Calculated properties

With HSE06, we obtain for the cesium rubidium gold oxide Cs3RbAu4O4 in #44 a density of 6.864 g/cm³, an average nearest-neighbor distance of 2.354 Å, an a-axis lattice constant of 6.174 Å, a b lattice parameter of 10.16 Å, a lattice constant c of 10.30 Å and a mean Rb–neighbor distance (4 nearest neighbors) of 3.022 Å.

Calculations on a (110) film of LaCN2F (thickness t ≈ 13 Å (ordered-cell indices), H substitution at the outermost F sites) with HSEsol yield a calculated band-gap energy of 3.87 eV.

With r2SCAN+D3(BJ)-ATM, we obtain for a neutral Nb-on-Ta antisite (site 2 of 2) in Ta2NbV2N5 in P3m1 (40-atom cell) an electronic DOS in a window of about ±0.4 eV centered on the Fermi energy of 0.121 states/eV per atom.

With HSE06, we obtain for a titanium dopant on a zirconium site in zirconium indium antimonide ZrInSb2 in #38 (1-in-6 replacement) an electronic DOS in a window of about ±0.4 eV centered on the Fermi energy of 0.284 states/eV per atom.

Calculations on intermetallic Ti3Rh2Pd(110) in #123 (8.2 Å thick film) with r2SCAN+SOC yield a work function φ of 4.20 eV.

With LDA, we obtain for the (10-10) surface of Ti2Si in P-62m (5.9 Å film) an electronic DOS in a window of about ±0.2 eV centered on the Fermi energy of 1.679 states/eV per atom.

With r2SCAN+D3(BJ)+SOC, we obtain for CsSnFBr2(010) in #11 (10.9 Å thick film) (remark: doubtful: it includes the strain energy of another functional's geometry) an E_surf of 0.27 J/m².

Calculations on Li2SiS3 in #36 with PET-OMAD-S (machine-learned potential) yield a G_VRH of 16.26 GPa, a VRH Young's modulus of 42.78 GPa, a polycrystalline Poisson's ratio ν (Hill average) of 0.315, an isotropic aggregate VP of 5.504 km/s, a polycrystalline shear wave velocity of 2.859 km/s and an elastic-constant Debye temperature TD of 355.6 K.

Calculations on an iron dopant on a copper site in stannite Cu2CdSnS4 in #121 (1-in-8 replacement) with r2SCAN yield a total spin magnetic moment of the cell of 3.074 Bohr magnetons and a largest local spin magnetic moment μ_spin of 2.898 Bohr magnetons.

With HSE06, we obtain for intermetallic PdAu3Sn6 in #14 an electronic DOS in a window of about ±0.4 eV centered on the Fermi energy of 0.315 states/eV per atom.

With MACE-MPA-0 (machine-learned potential), we obtain for CsLi3Ta2Nb2S12 in #12 an elastic-constant Debye temperature TD of 318.8 K.

Calculations on LaPbO2Cl(001) in #11 (15.8 Å thick film) with HSE06 yield a calculated band-gap energy of 4.02 eV.

With r2SCAN, we obtain for a palladium dopant on a copper site in chalcostibite CuSbS2 (1-in-8 replacement) an energy of substitution of 0.95 eV.

Calculations on a manganese dopant on a titanium site in B11 TiAg (1-in-16 replacement) with PBEsol yield an electronic DOS in a window of about ±0.4 eV centered on the Fermi energy of 0.647 states/eV per atom, a spin polarisation in the vicinity of the Fermi level of 10.36 %, a total spin magnetic moment of the cell of 3.416 Bohr magnetons and a largest local spin magnetic moment μ_spin of 3.010 Bohr magnetons.

With r2SCAN+D3(BJ), we obtain for Ta3B4 in Immm an electronic DOS in a window of about ±0.4 eV centered on the Fermi energy of 0.253 states/eV per atom.

With r2SCAN+SOC, we obtain for the (100) surface of TaNb2Mo5 in I4/mmm (6.7 Å film) a work function φ of 4.66 eV.

Calculations on Hg2Zn4S2Te3Se in #8 with r2SCAN (remark: doubtful: it includes the strain energy of another functional's geometry) yield an alloy formation enthalpy from the P3m1 parent compounds HgZn2SSe2 and HgZn2STe2 of 2.009 meV per atom.

With HSE06+D3(BJ), we obtain for the tin tungsten molybdenum sulfide SnW2MoS8 in #25 an electronic DOS in a window of about ±0.4 eV centered on the Fermi energy of 0.128 states/eV per atom.

Calculations on SrSiO3 in #33 with MACE-MPA-0 (machine-learned potential) yield an enthalpy of formation of -3.13 eV per atom. Measurements on SrSiO3 (C2/c) find a formation enthalpy of -1633.9 kJ/mol (298 K).

With HSE06, we obtain for neutral iridium on the tantalum site in intermetallic TaMnIrRh in #119 (32-atom host supercell, chemical potentials taken from the elemental phases) (remark: doubtful: it includes the strain energy of another functional's geometry) a defect formation energy of 0.49 eV.

Calculations on intermetallic MgCe6Sn in #123 with PBEsol+SOC yield a net magnetic moment μ of 0.46 Bohr magnetons per atom.

Calculations on a sheet of indium selenide In3Se4 with BLYP yield a work function φ of 4.95 eV.

Calculations on a sheet of Hf4S4TeSe3 with HSE06 yield an EA of 4.76 eV.

Calculations on intermetallic MoCo3Al2 in #123 with BLYP yield an electronic DOS in a window of about ±0.2 eV centered on the Fermi energy of 0.487 states/eV per atom.